Calculated properties

AM05 gives Cs3KSe2 (P-4m2) a computed VBM–CBM gap of 1.82 eV.